Calculated properties

At the r²SCAN level, MnCoPtGe (F$\bar{4}$3m, cubic) shows a ρ of 11.53 g/cm^3, an atomization energy per atom of 4.74 eV/atom and a Fermi-level density of states of 0.199 per eV per atom.